Simulation summary

We ran r2SCAN with spin–orbit coupling on Ba₂(H₂PO₃)₂(C₂O₄) (No. 15) and found that its valence spin splitting is 0.00 meV, its valence spin splitting coefficient α is 0.00 eV Å, its conduction spin splitting is 0.00 meV and its conduction spin splitting coefficient α is 0.00 eV Å.
We ran r2SCAN with spin–orbit coupling on BaCa2V2O8 (R-3m) and found that its valence spin splitting is 0.00 meV, its valence spin splitting coefficient α is 0.00 eV Å, its conduction spin splitting is 0.00 meV and its conduction spin splitting coefficient α is 0.00 eV Å.
We ran r2SCAN with spin–orbit coupling on C₆H₁₅Cl₂N (No. 2) and found that its valence spin splitting is 0.00 meV, its valence spin splitting coefficient α is 0.00 eV Å, its conduction spin splitting is 0.00 meV and its conduction spin splitting coefficient α is 0.00 eV Å.
When Ag₃VO₄ (No. 31) is calculated with r2SCAN with spin–orbit coupling, the valence spin splitting is 13 meV, the conduction spin splitting is 0.00 meV and the conduction spin splitting coefficient α is 0.05 eV Å.
When Ca₂Mg(BO₃)₂ (No. 12) is calculated with r2SCAN with spin–orbit coupling, the valence spin splitting is 0.00 meV, the valence spin splitting coefficient α is 0.00 eV Å, the conduction spin splitting is 0.00 meV and the conduction spin splitting coefficient α is 0.00 eV Å.
We ran r2SCAN with spin–orbit coupling on Cu₆GeWSe₈ (No. 186) and found that its valence spin splitting is 0.00 meV, its conduction spin splitting is 0.00 meV and its conduction spin splitting coefficient α is 0.12 eV Å.
When KAg₅Cl₆ (No. 12) is calculated with r2SCAN with spin–orbit coupling, the valence spin splitting is 0.00 meV, the valence spin splitting coefficient α is 0.00 eV Å, the conduction spin splitting is 0.00 meV and the conduction spin splitting coefficient α is 0.00 eV Å.
We ran r2SCAN with spin–orbit coupling on (NH₄)₂TiP₄O₁₃ (No. 2) and found that its valence spin splitting is 0.00 meV, its valence spin splitting coefficient α is 0.00 eV Å, its conduction spin splitting is 0.00 meV and its conduction spin splitting coefficient α is 0.00 eV Å.
When Mg₃Ta₆O₁₁ (No. 164) is calculated with r2SCAN with spin–orbit coupling, the valence spin splitting is 0.00 meV, the valence spin splitting coefficient α is 0.00 eV Å, the conduction spin splitting is 0.00 meV and the conduction spin splitting coefficient α is 0.00 eV Å.
We ran r2SCAN with spin–orbit coupling on C₄H₁₄O₆P₂Sn (No. 14) and found that its valence spin splitting is 0.00 meV, its valence spin splitting coefficient α is 0.00 eV Å, its conduction spin splitting is 0.00 meV and its conduction spin splitting coefficient α is 0.00 eV Å.
We ran r2SCAN with spin–orbit coupling on dietzeite (Ca₂CrO₄(IO₃)₂·H₂O) and found that its valence spin splitting is 0.00 meV, its valence spin splitting coefficient α is 0.00 eV Å, its conduction spin splitting is 0.00 meV and its conduction spin splitting coefficient α is 0.00 eV Å.
When C₃H₇N₉O (No. 14) is calculated with r2SCAN with spin–orbit coupling, the valence spin splitting is 0.00 meV, the valence spin splitting coefficient α is 0.00 eV Å, the conduction spin splitting is 0.00 meV and the conduction spin splitting coefficient α is 0.00 eV Å.
We ran r2SCAN with spin–orbit coupling on Sr₂SnTe₂S₂ (No. 11) and found that its valence spin splitting is 0.00 meV, its valence spin splitting coefficient α is 0.00 eV Å, its conduction spin splitting is 0.00 meV and its conduction spin splitting coefficient α is 0.00 eV Å.
When K₃Bi₅Cu₂S₁₀ (No. 58) is calculated with r2SCAN with spin–orbit coupling, the valence spin splitting is 0.00 meV, the valence spin splitting coefficient α is 0.00 eV Å, the conduction spin splitting is 0.00 meV and the conduction spin splitting coefficient α is 0.00 eV Å.
We ran r2SCAN with spin–orbit coupling on Rb₃TeO₄F (No. 215) and found that its valence spin splitting is 0.00 meV and its conduction spin splitting is 0.00 meV.
When Cs3P7 (P41) is calculated with r2SCAN with spin–orbit coupling, the valence spin splitting is 9 meV and the conduction spin splitting is 0.00 meV.
We ran r2SCAN with spin–orbit coupling on Na₂LiTlBr₄ (No. 63) and found that its valence spin splitting is 0.00 meV, its valence spin splitting coefficient α is 0.00 eV Å, its conduction spin splitting is 0.00 meV and its conduction spin splitting coefficient α is 0.00 eV Å.
We ran r2SCAN with spin–orbit coupling on ScPSe3S (P-1) and found that its valence spin splitting is 0.00 meV, its valence spin splitting coefficient α is 0.00 eV Å, its conduction spin splitting is 0.00 meV and its conduction spin splitting coefficient α is 0.00 eV Å.
When C₁₀H₈Br₂CdN₂ (No. 50) is calculated with r2SCAN with spin–orbit coupling, the valence spin splitting is 0.00 meV, the valence spin splitting coefficient α is 0.00 eV Å, the conduction spin splitting is 0.00 meV and the conduction spin splitting coefficient α is 0.00 eV Å.
When Y₅CuW₈O₃₂ (No. 5) is calculated with r2SCAN with spin–orbit coupling, the valence spin splitting is 3 meV, the conduction spin splitting is 8 meV and the conduction spin splitting coefficient α is 0.12 eV Å.
We ran r2SCAN with spin–orbit coupling on Ga₂GeO₅ (No. 63) and found that its valence spin splitting is 0.00 meV, its valence spin splitting coefficient α is 0.00 eV Å, its conduction spin splitting is 0.00 meV and its conduction spin splitting coefficient α is 0.00 eV Å.
When LiI·2H2O (P-1) is calculated with r2SCAN with spin–orbit coupling, the valence spin splitting is 0.00 meV, the valence spin splitting coefficient α is 0.00 eV Å, the conduction spin splitting is 0.00 meV and the conduction spin splitting coefficient α is 0.00 eV Å.
When Zn₃In₂Te₆ (No. 146) is calculated with r2SCAN with spin–orbit coupling, the valence spin splitting is 0.00 meV, the valence spin splitting coefficient α is 0.09 eV Å, the conduction spin splitting is 0.00 meV and the conduction spin splitting coefficient α is 0.20 eV Å.
We ran r2SCAN with spin–orbit coupling on C3H5N5O2 (C2/c) and found that its valence spin splitting is 0.00 meV, its valence spin splitting coefficient α is 0.00 eV Å, its conduction spin splitting is 0.00 meV and its conduction spin splitting coefficient α is 0.00 eV Å.
When CdS (Pmmn) is calculated with r2SCAN with spin–orbit coupling, the valence spin splitting is 0.00 meV, the valence spin splitting coefficient α is 0.00 eV Å, the conduction spin splitting is 0.00 meV and the conduction spin splitting coefficient α is 0.00 eV Å.
We ran r2SCAN with spin–orbit coupling on C₉H₄N₂O₄Pb (No. 14) and found that its valence spin splitting is 0.00 meV, its valence spin splitting coefficient α is 0.00 eV Å, its conduction spin splitting is 0.00 meV and its conduction spin splitting coefficient α is 0.00 eV Å.
When Ga₂PoSe₂ (No. 109) is calculated with r2SCAN with spin–orbit coupling, the valence spin splitting is 5 meV, the valence spin splitting coefficient α is 0.27 eV Å, the conduction spin splitting is 37 meV and the conduction spin splitting coefficient α is 0.68 eV Å.
When C₈H₄N₈ (No. 4) is calculated with r2SCAN with spin–orbit coupling, the valence spin splitting is 0.00 meV and the conduction spin splitting is 0.00 meV.
We ran r2SCAN with spin–orbit coupling on AuPaCl₆ (No. 2) and found that its valence spin splitting is 0.00 meV, its valence spin splitting coefficient α is 0.00 eV Å, its conduction spin splitting is 0.00 meV and its conduction spin splitting coefficient α is 0.00 eV Å.
When AlPaTiO₆ (No. 163) is calculated with r2SCAN with spin–orbit coupling, the valence spin splitting is 0.00 meV, the valence spin splitting coefficient α is 0.00 eV Å, the conduction spin splitting is 0.00 meV and the conduction spin splitting coefficient α is 0.00 eV Å.
When Ca₂SiS₄ (No. 70) is calculated with r2SCAN with spin–orbit coupling, the valence spin splitting is 0.00 meV, the valence spin splitting coefficient α is 0.00 eV Å, the conduction spin splitting is 0.00 meV and the conduction spin splitting coefficient α is 0.00 eV Å.
We ran r2SCAN with spin–orbit coupling on Ca₃Al₂N₄ (No. 12) and found that its valence spin splitting is 0.00 meV, its valence spin splitting coefficient α is 0.00 eV Å, its conduction spin splitting is 0.00 meV and its conduction spin splitting coefficient α is 0.00 eV Å.